TASK run on Ni3O4 (Cmmm, No. 65) (remark: not the ground state; doubtful) finished: density of states within about 0.4 eV of the Fermi energy = 0.830 states/eV per atom
PBEsol run on InGa2Al2BAs6 (Cm, No. 8) finished: ΔE_f = -0.17 eV per atom
PBEsol run on Zn2VO4 (C2/m), (100) surface, 5.1 Å film finished: conduction band minimum below the vacuum level = 4.02 eV
PBEsol run on RbNbAsO5Cl (P4/nmm), neutral Cl vacancy, 36-atom cell (remark: doubtful: the moment doesn't fit the electron count, so bands are partly filled on this k-mesh) finished: total spin magnetic moment of the cell = 0.862 μB, highest spin moment of any atom = 0.195 μB
PBEsol run on ZrCo4P2 (P42/mnm, No. 136) finished: total magnetic moment per atom = 0.14 μ_B/atom
r2SCAN run on InAlP2 (P-4m2, No. 115), Pb replacing In, 25% Pb finished: computed energy gap between occupied and unoccupied states = 0.000 eV
N12 run on Zr3Au2Al (Fd-3m, No. 227) finished: ΔE_f = -0.45 eV per atom
PBEsol run on Be2Zr (P6/mmm, No. 191), (10-11)-oriented surface, 9.2 Å film (remark: doubtful: the cells may differ in a second way, such as a distortion that only some of them made, so their differences needn't come from the stated change) finished: work function = 3.62 eV
OFR2 run on Au6In3Sb2 (P21/c, No. 14), (001)-oriented surface, 9.8 Å film (remark: doubtful: the cells may differ in a second way, such as a distortion that only some of them made, so their differences needn't come from the stated change) finished: work function = 4.38 eV
HSE06 run on Ti4Co (I4/m, No. 87) finished: density of states within about 0.2 eV of the Fermi energy = 0.808 states/eV per atom
PBEsol run on TiNi3 (I4/mmm), (100) surface, 7.1 Å film finished: density of states within about 0.2 eV of the Fermi energy = 0.942 states/eV per atom
PBEsol run on Ir2CoPt (R3m), (11-20) surface, 5.4 Å film finished: surface energy per unit area = 2.92 J/m²